Calculated properties

When Bi1 Sb1 Se2 Te1 (R3m, No. 160) is calculated with SCAN (remark: doubtful: the gap is so narrow that the bands may be inverted), the mean electron mass is 0.13 m_e.
When KNaNiF4 (Fmm2) (-1.5% biaxial strain in the (001) plane, other dimensions held) is calculated with PBE, the mean electron mass is 8.01 m_e.
We ran PBEsol on Y2ScInN4 (yttrium scandium indium nitride) (Pmmm, No. 47) and found that its mean electron mass is 0.19 m_e.
We ran vdW-DF-C09 on MgLaLuSe4 (magnesium lanthanum lutetium selenide) (I4mm, No. 107) and found that its mean electron mass is 0.59 m_e.
We ran PBE+U on HfZrTi2O8 (hafnium zirconium titanium oxide) (Pm, No. 6) (-0.8% biaxial strain parallel to (001)) and found that its mean electron mass is 1.04 m_e.
When ordered Sn0.75Si0.25O2 (Cmmm, No. 65) is calculated with PW91, the mean electron mass is 0.16 m_e.
When Cd6HgTe7 (cadmium mercury telluride) (R3m, No. 160) is calculated with RPBE, the mean electron mass is 0.04 m_e.
When Al5 As6 In2 P1 (Cm, No. 8) (shear strain of +3.6% between the [100] and [010] directions) is calculated with PBE, the mean electron mass is 0.08 m_e.
We ran r2SCAN on Mg5Zn2Se7 (magnesium zinc selenide) (Immm, No. 71) and found that its mean electron mass is 0.40 m_e.
We ran PBE on a sheet of Al2SeS (+1% biaxial strain in its plane) and found that its mean electron mass is 0.51 m_e.
When CdHgZn2S4 (cadmium mercury zinc sulfide) (Cm, No. 8) (-3% biaxial strain parallel to (100)) is calculated with TPSS, the mean electron mass is 0.13 m_e.
We ran r2SCAN+rVV10+SOC on lead metaantimonate (P-31m, No. 162) (+1.6% biaxial strain parallel to (10-10)) and found that its mean electron mass is 0.40 m_e.
We ran LDA on CaZnO2 (Cmmm) and found that its mean electron mass is 0.34 m_e.
When Mg6ZnO7 (R-3m) (+1% uniaxial strain along [11-20]) is calculated with r2SCAN, the mean electron mass is 0.48 m_e.
When WMoS2Se2 (Pm) is calculated with LDA (remark: doubtful), the mean electron mass is 0.58 m_e.
When YSc4AlN6 (yttrium scandium aluminum nitride) (Cm, No. 8) is calculated with rSCAN, the mean electron mass is 0.25 m_e.